DFT results

compound; space group; system; theory; substitution energy E_sub [eV]
Cr; Pm-3n; Mo substituting for Cr (14-fold site), 1 in 32; PET-OMat-S (machine-learned potential); 0.41
La2Zn3AlGe4; C222; Ni substituting for Ge (site 1 of 3), 1 in 12; r²SCAN; -0.69
Co2Si; Pnma; silicon-site gold (Au_Si), site fraction 1/8; PBEsol; 3.77
Rh2MgSrGe2; P4mm; germanium-site arsenic (As_Ge) (site 1 of 2), site fraction 1/8; r²SCAN+SOC; -0.23